Calculated properties

Calculations on U₂Ir₂In (P4/mbm) with GGA-PBEsol yield a density of states within about 0.4 eV of the Fermi level of 2.260 states/eV per atom, a spin polarisation near the Fermi level of 22.28 % and a largest spin moment on one atom of 0.420 μB. Calculations on a Cd substitutional on Co (Cd_{Co}) in PtCoO₂ delafossite (1 in every 7 substituted) with r2SCAN meta-GGA yield a lattice constant a of 2.867 Å, a lattice constant c of 17.98 Å, a mean distance from the doped site to its 6 nearest neighbours of 2.151 Å and a change in volume per atom of 4.335 %.